First-principles data

crystal  symmetry  system  method  remark  result
OsSi  Pm-3m  free-standing 3.95 nm thick (110) film, 19 atomic layers, 300 K, current along [001]  RPBE on rescaled r2SCAN geometries  not checked against measurements  ballistic conductance per unit width at E − EF = -0.2 eV 28.2 G₀/nm; ballistic conductance per unit width at E − EF = -0.1 eV 26.4 G₀/nm; ballistic conductance per unit width at E − EF = +0.1 eV 25.7 G₀/nm; ballistic conductance per unit width at E − EF = +0.2 eV 26.1 G₀/nm
NbSi2  P6222  free-standing 1.13 nm thick (10-11) film, 29 atomic layers, both faces Si-terminated and cut 0.67 Å above the next Si layer, 300 K, current along [1-210]  PBEsol on rescaled r2SCAN geometries  not checked against measurements; partly reconstructed from the ideal cut  Sharvin conductance per unit width 2.35 G₀/nm; ballistic electrical conductance divided by cross-section area 0.161 ×10¹⁵ S/m²; ballistic conductance per area normalized to the bulk value 0.448; CRTA conductivity divided by the bulk value at identical τ 0.227
diplatinum silicide (Pt2Si)  I4/mmm, tetragonal  isolated 1.32 nm thick (101) slab, atomic layers: 12, termination: Pt on Si (both faces), unrelaxed first interlayer spacing: 0.82 Å, temperature: 300 K, current direction: [1-1-1]  PBEsol + non-self-consistent spin-orbit coupling on rescaled r2SCAN geometries  not checked against measurements  ballistic conductance per unit width at E − EF = -0.2 eV 6.11 G₀/nm; ballistic conductance per unit width at E − EF = -0.1 eV 5.94 G₀/nm; ballistic conductance per unit width at E − EF = +0.1 eV 8.83 G₀/nm; ballistic conductance per unit width at E − EF = +0.2 eV 8.69 G₀/nm
WC  P-6m2  free-standing 0.71 nm thick (0001) film, 5 atomic layers, both faces W-terminated, with 6.8 Cl atoms/nm² adsorbed in an ordered layer on the top face, 300 K, current along [1-100]  DFT-r2SCAN  not checked against measurements; the adsorbed atoms are so close that they probably repel and overlap  ballistic conductance per unit width at E − EF = -0.2 eV 4.17 G₀/nm; ballistic conductance per unit width at E − EF = -0.1 eV 4.42 G₀/nm; ballistic conductance per unit width at E − EF = +0.1 eV 4.81 G₀/nm; ballistic conductance per unit width at E − EF = +0.2 eV 4.55 G₀/nm